r2SCAN+U run on Rb2Ba4Mn5TeO18 (R-3m) finished: volume = 13.3 Å³ per atom